{"formula": "reaction MoCpN* → Mo(Cp)* + N* on Mo(110)", "xc": "harmonic transition-state theory on optB88-vdW//rev-vdW-DF2", "remark": "the same calculation in rev-vdW-DF2 missed its lab check on barriers", "log10(kf/s⁻¹) at 200 °C": 3.0, "log10(kf/s⁻¹) at 300 °C": 4.8, "log10(kf/s⁻¹) at 400 °C": 6.1, "log10 of the reverse rate constant in s⁻¹ at 300 °C, per site at unit coverages": 7.8}
{"formula": "symmetric Σ29 (423) [11-2] tilt boundary in fcc copper", "xc": "RPBE", "remark": "not checked against measurements", "interfacial work of separation [J/m²]": 1.79}
{"formula": "K2SnBi intermetallic", "sg": "Pbcm, No. 57", "case": "r2SCAN structure, axes c < a < b", "xc": "r²SCAN + Boltzmann transport with a constant mean free path", "remark": "not checked against measurements; without dispersion, so weakly bound layers or chains may lie too far apart", "Δρ⊥/ρ0 (orbital, averaged over three axes, Bλ = 100 T·nm) [%]": 3.6, "Δρ⊥/ρ0 (orbital, averaged over three axes, Bλ = 1000 T·nm) [%]": 79, "orbital Δρ∥/ρ0 averaged over three axes at Bℓ = 100 T·nm [%]": 1.1, "orbital Δρ∥/ρ0 averaged over three axes at Bℓ = 1000 T·nm [%]": 6.5}
{"formula": "c-indium sesquioxide", "case": "(F_O–Mg_In) defect complex, charge 0, on the In site with 6 O at 2.18 Å, atom: Mg with 5 O at 2.06 to 2.14 Å and 1 F at 2.17 Å, part of the defect", "xc": "r²SCAN ΔSCF", "remark": "such values missed their lab check, which had only other elements; the frozen core may make Mg's shifts 10 to 20% too large", "Mg 2p BE shift referenced to the magnesium-on-indium defect with charge -1 [eV]": 0.53, "initial-state component of the Mg 2p XPS chemical shift, referenced to magnesium substituting for indium in the -1 charge state [eV]": 0.49, "final-state screening term in ΔEB(Mg 2p) relative to Mg_In(q = -1) [eV]": 0.04}
{"formula": "gas-phase ion-pair formation e⁻ + Ti(NEt2) → Ti⁻ + NEt2⁺ (rearranged) + e⁻", "xc": "PBE0-D3(BJ)//ωB97X-D3(BJ)", "remark": "not checked against measurements; a ground state's spin is unsure", "thermochemical threshold Eth(0 K) [eV]": 7.86}
{"formula": "OH-terminated amorphous SiO2 (4.1 OH nm⁻²)", "case": "reaction O-[C4H12NSi]* + Ta(NMe2)5 → O-Ta(NMe2)4* + [C4H12NSi]NMe2 (Ta(NMe2)5 = pentakis(dimethylamido)tantalum) at a full inhibitor layer of bis(dimethylamino)dimethylsilane (bound by SiMe2(NMe2)2 + H* → SiC4H12N* + C2H7N; 2.1 per nm²), less one molecule per cell,, 1.45 nm² cell", "xc": "ωB97M-V//r²SCAN+rVV10", "remark": "not checked against measurements; from a constrained structure, not a true saddle; one patch of a glass that a learned potential made; the reference layer relaxed to a lower form; the slab has a lower form", "transition-state energy relative to the separated reactants [eV]": 0.64, "activation barrier from the adsorbed state [eV]": 1.61}
{"formula": "[AsO3(OH)]2- (solvent: water)", "case": "tetrahedral, singlet", "xc": "B3LYP-D4/C-PCM with 12 explicit outer waters", "average As–O(oxo) bond length [Å]": 1.692, "⟨r(As–OOH)⟩ [Å]": 1.774, "average number of H-bonds donated to outer-shell waters": 1, "mean number of H-bonds accepted by the solute from the outer waters": 8.3}
{"formula": "an adatom of F on free-standing monolayer GaTe", "xc": "r²SCAN+rVV10 with spin–orbit coupling", "remark": "the same atoms are lower as another defect; such values missed their lab check", "(+1/0) donor level above the valence band [eV]": 0.68, "(+1/0) donor level below the conduction band [eV]": 1.03, "defect level ε(+1/0) with respect to the vacuum level [eV]": -4.73, "(0/-1) acceptor level above the valence band [eV]": 0.80, "(0/-1) acceptor level below the conduction band [eV]": 0.91, "defect level ε(0/-1) with respect to the vacuum level [eV]": -4.61}
{"formula": "P at the (10-11)[1-210] symmetric tilt grain boundary of hcp Ru", "case": "one solute atom per 0.66 nm²", "xc": "GGA-PBEsol", "remark": "the same calculation in r2SCAN missed its lab check", "ΔE_seg for the most stable segregation site, bulk Ru substitutional reference (negative = attractive) [eV]": -1.13}
{"formula": "zinc-blende GeSi", "sg": "F-43m, No. 216", "case": "N_Si center, an ordered alloy, charge +1, atom: Ge with 1 N at 2.13 Å and 3 Si at 2.45 Å, 2.1 Å from the defect", "xc": "r²SCAN ΔSCF", "remark": "such values missed their lab check; one k-point can split like atoms by about 0.3 eV; less sure, as charge may have moved towards the hole", "Ge 2p core-level binding energy shift from the defect-free crystal [eV]": 0.92, "final-state term of the Ge 2p CLS (referenced to the defect-free bulk) [eV]": 0.05}
{"formula": "gaseous Co(CO)2(NO)(NH3)", "case": "name: amminedicarbonyl(nitrosyl)cobalt", "xc": "ωB97M-V//ωB97X-D3(BJ)", "remark": "spin-contaminated; the ion is at best metastable", "cobalt 3d content of the orbital containing the added electron in the relaxed negative ion [%]": 82, "nitrogen 2p content of the orbital containing the added electron in the relaxed negative ion [%]": 6, "root-mean-square orbital radius r_rms of the excess electron (relaxed anion) [Å]": 1.2}
{"formula": "a-In–Ga–Zn–O with cation ratio In:Ga:Zn = 5:1:6", "case": "In atom (bonded to 4 O and 1 H; to 4 O without the defect; 1.87 Å from the defect) at an O vacancy holding two H (charge +2; as one H on metal and a hydroxyl; the missing O was bonded to 2 In and 1 Ga; nearest metals Ga at 1.7 Å, In at 2.1 Å, Zn at 3.2 Å, In at 3.3 Å and Zn at 3.4 Å)", "xc": "HSE06 on r²SCAN geometries", "remark": "such values missed their lab check, which had only other elements; a learned potential made the glass", "¹¹⁵In NQCC (C_Q) [MHz]": -230}